Simulation summary

Q: What does r²SCAN+rVV10 give for a gain peak (mostly the antisymmetric C-H stretch of CH2 bonded to C and N) in the infrared difference spectrum (after less before, reacting groups only, field normal to the surface, 20 cm-1 line width) of the step Ge-H* + Hf(NEtMe)4 → Ge-Hf(NEtMe)3* + HNEtMe on H-passivated Ge(100)-2×1 surface made up of H–Ge–Ge–H dimers (cell area 1.3 nm²) (remark: not checked against measurements; this method's intensities are noisy on Si and Ge, and weak ones by twofold or more; the product may have lower forms)?
A: The height-matched single-line IR intensity gained per simulation cell is 26 km/mol.

Q: What does r²SCAN+rVV10 give for a gain peak (mostly the antisymmetric deformation of CH3 bonded to N) in the infrared difference spectrum (after less before, reacting groups only, field normal to the surface, 20 cm-1 line width) of the step Si-H* + HfCp(NMe2)3 → Si-Hf(C5H5)(NMe2)2* + HNMe2 on Si(100)-(2×1), with one H on each dimer atom (1.2 nm² cell) (remark: not checked against measurements; this method's intensities are noisy on Si and Ge, and weak ones by twofold or more; the product may have lower forms)?
A: The height-matched single-line IR intensity gained per simulation cell is 1.7 km/mol.

Task: estimate the r²SCAN+rVV10 result for a gain peak (mostly the O-H stretch of weakly hydrogen-bonded OH bonded to two Al; the higher in wavenumber of 2 such) in the infrared difference spectrum (after less before, reacting groups only, field normal to the surface, 20 cm-1 line width) of the step O-H* + SiMe2(NMe2)2 → O-SiMe2(NMe2)* + HNMe2 on (0001)-oriented α-Al2O3 with a hydroxylated surface (15.3 bridging OH sites/nm²) (cell area 1.4 nm²) (remark: not checked against measurements; the product may have lower forms).
Answer: height-matched single-line IR intensity gained per simulation cell 38 km/mol

Q: What does r²SCAN+rVV10 give for a gain peak (mostly the scissor of NH2 bonded to two Si) in the infrared difference spectrum (after less before, reacting groups only, field normal to the surface, 20 cm-1 line width) of the step N-MoF5* + N2H4 → N-MoF4(NHNH2)* + HF (earlier: MoF6 binds at N-H and loses F as HF; one surface proton had also moved) on β-Si3N4(0001) with 6.0 NH2 and 6.0 NH per nm² (1.5 nm² cell) (remark: not checked against measurements; the product may have lower forms)?
A: The height-matched single-line IR intensity gained per simulation cell is 30 km/mol.

Q: What does r²SCAN+rVV10 give for a gain peak (mostly the C-H stretch of CH bonded to two C and Ru) in the infrared difference spectrum (after less before, reacting groups only, field normal to the surface, 20 cm-1 line width) of the step O-H* + RuCp2 → O-Ru(C5H5)* + CpH on (101) surface of α-cristobalite SiO2 with 4.9 Q³ silanols/nm² (cell area 1.6 nm²) (remark: not checked against measurements; the product may have lower forms)?
A: The height-matched single-line IR intensity gained per simulation cell is 1.9 km/mol.

Q: What does r²SCAN+rVV10 give for a gain peak (mostly the antisymmetric deformation of CH3 bonded to N) in the infrared difference spectrum (after less before, reacting groups only, field normal to the surface, 20 cm-1 line width) of the step Hf(NMe2)4 → Hf(NMe2)3* + NMe2* on bare Ru(0001) surface (cell area 1.0 nm²) (remark: not checked against measurements; the product may have lower forms)?
A: The height-matched single-line IR intensity gained per simulation cell is 2.4 km/mol.

Task: estimate the r²SCAN+rVV10 result for a gain peak (mostly the scissor of CH2 bonded to C and Zn) in the infrared difference spectrum (after less before, reacting groups only, field normal to the surface, 20 cm-1 line width) of the step O-H* + ZnEt2 → O-ZnEt* + C2H6 on hydroxylated monoclinic HfO2(-111), with 2.3 terminal OH and 2.3 bridging OH per nm² (1.3 nm² cell) (remark: not checked against measurements; the product may have lower forms).
Answer: height-matched single-line IR intensity gained per simulation cell 1.5 km/mol

Task: estimate the r²SCAN+rVV10 result for a gain peak (mostly the symmetric C-H stretch of CH3 bonded to Si) in the infrared difference spectrum (after less before, reacting groups only, field normal to the surface, 20 cm-1 line width) of the step O-H* + SiMe3(NMe2) → O-SiMe3* + HNMe2 on 4H-SiC(0001) with one Si–OH bond at every outermost Si atom (cell area 1.0 nm²) (remark: not checked against measurements; an idealized termination; the product may have lower forms).
Answer: height-matched single-line IR intensity gained per simulation cell 9.7 km/mol

Task: estimate the r²SCAN+rVV10 result for a gain peak (mostly the N-H stretch of hydrogen-bonded NH bonded to three Al) in the infrared difference spectrum (after less before, reacting groups only, field normal to the surface, 20 cm-1 line width) of the step N-H* + SiMe3(NMe2) → N-SiMe3* + HNMe2 on NH2/H-terminated AlN(10-10) (one NH2 on each surface Al, one H on each surface N) (cell area 0.9 nm²) (remark: not checked against measurements; the product may have lower forms).
Answer: height-matched single-line IR intensity gained per simulation cell 24 km/mol